GGA-PBEsol gives bromine solute at the Σ5 (310)[001] coincidence-site-lattice symmetric tilt boundary in bcc molybdenum (one solute per 0.78 nm² of boundary area) (remark: only its sign in r2SCAN was checked against measurements) a Rice-Wang change in the work of separation per solute atom (negative if embrittling) (solute at its most stable site on either fracture surface) of -4.56 eV.